We ran HSE06 on r²SCAN geometries on 3C-SiC (F-43m) containing 3.0×10²¹ cm⁻³ of substitutional Zn_Si (6.25% of the Si sublattice) (periodic neutral impurities, r2SCAN lattice of the undoped host, spin-orbit coupling neglected) (remark: not checked against measurements; its carriers are neither clearly free nor bound; the valence band edge is ill-defined) and found that its computed band center of the lowest spin-minority impurity band in the band gap, measured from the valence band maximum is 0.43 eV, its computed bottom of the lowest minority-spin impurity band in the gap, above the valence band edge is 0.22 eV, its computed upper edge of the lowest impurity band for minority spin in the forbidden gap relative to the valence-band top is 1.08 eV, its filling of the lowest minority-spin dopant-induced band in the energy gap is 80 %, its zinc share of the lowest minority-spin impurity-derived band in the band gap is 18 % and its fraction of the lowest minority-spin in-gap impurity band localized on the neighbors of Zn is 45 %.
We ran r2SCAN on AlP (F-43m) with Ge on 1.56% of the P sites (3.8×10²⁰ cm⁻³) (periodic array of neutral dopants, at the undoped r2SCAN lattice, site symmetry 3m, no spin-orbit coupling) (remark: not checked against measurements; another form is close in energy, and other methods may prefer it; the valence band edge is ill-defined) and found that its computed band center of the lowest spin-minority impurity band in the band gap, measured from the valence band maximum is 0.20 eV, its computed bottom of the lowest minority-spin impurity band in the gap, above the valence band edge is 0.10 eV, its computed upper edge of the lowest impurity band for minority spin in the forbidden gap relative to the valence-band top is 0.28 eV, its filling of the lowest minority-spin dopant-induced band in the energy gap is 100 %, its germanium share of the lowest minority-spin impurity-derived band in the band gap is 26 % and its fraction of the lowest minority-spin in-gap impurity band localized on the neighbors of Ge is 13 %.
We ran TASK on r²SCAN geometries on 4H-SiC (P63mc) with O on 2.78% of the Si sites (1.3×10²¹ cm⁻³) (periodic array of neutral dopants, site beside 4 C (hexagonal), at the undoped r2SCAN lattice, site symmetry m, no spin-orbit coupling) (remark: not checked against measurements; another form is close in energy, and other methods may prefer it) and found that its computed band center of the lowest spin-minority impurity band in the band gap, measured from the valence band maximum is 1.68 eV, its computed bottom of the lowest minority-spin impurity band in the gap, above the valence band edge is 1.20 eV, its computed upper edge of the lowest impurity band for minority spin in the forbidden gap relative to the valence-band top is 2.01 eV, its filling of the lowest minority-spin dopant-induced band in the energy gap is 0.0 %, its oxygen share of the lowest minority-spin impurity-derived band in the band gap is 11 % and its fraction of the lowest minority-spin in-gap impurity band localized on the neighbors of O is 46 %.
When Tl-doped 4H-SiC (P6₃mc, 1.3×10²¹ cm⁻³, 2.78% of C sites substituted) (periodically repeated neutral dopants, h site coordinated by 4 Si, r2SCAN lattice constants of the pristine host, site symmetry 3m, no SOC) is calculated with r2SCAN (remark: not checked against measurements; another form is close in energy, and other methods may prefer it), the computed band center of the lowest spin-minority impurity band in the band gap, measured from the valence band maximum is 1.28 eV, the computed bottom of the lowest minority-spin impurity band in the gap, above the valence band edge is 1.16 eV, the computed upper edge of the lowest impurity band for minority spin in the forbidden gap relative to the valence-band top is 1.35 eV, the filling of the lowest minority-spin dopant-induced band in the energy gap is 100 %, the thallium share of the lowest minority-spin impurity-derived band in the band gap is 31 % and the fraction of the lowest minority-spin in-gap impurity band localized on the neighbors of Tl is 26 %.
When cubic BN (F-43m) with Ge on 3.12% of the N sites (2.7×10²¹ cm⁻³) (periodic array of neutral dopants, at the undoped r2SCAN lattice, site symmetry 3m, no spin-orbit coupling) is calculated with HSE06 on r²SCAN geometries (remark: not checked against measurements; another form is close in energy, and other methods may prefer it), the computed band center of the lowest spin-minority impurity band in the band gap, measured from the valence band maximum is 2.12 eV, the computed bottom of the lowest minority-spin impurity band in the gap, above the valence band edge is 1.91 eV, the computed upper edge of the lowest impurity band for minority spin in the forbidden gap relative to the valence-band top is 2.40 eV, the filling of the lowest minority-spin dopant-induced band in the energy gap is 100 %, the germanium share of the lowest minority-spin impurity-derived band in the band gap is 35 % and the fraction of the lowest minority-spin in-gap impurity band localized on the neighbors of Ge is 29 %.